{"formula": "hexagonal SrPtAs", "sg": "P6_3/mmc", "xc": "WC", "density of states within about 0.2 eV of the Fermi level [states/eV per atom]": 0.648}
{"formula": "orthorhombic Y2PdSn", "sg": "Amm2", "xc": "r2SCAN", "density of states within about 0.2 eV of the Fermi level [states/eV per atom]": 0.520, "mean Fermi velocity [10⁵ m/s]": 3.620, "Drude plasma energy (mean over directions) [eV]": 2.841, "resistivity times mean free path, ρλ (mean over directions) [10⁻¹⁶ Ω m²]": 26.45}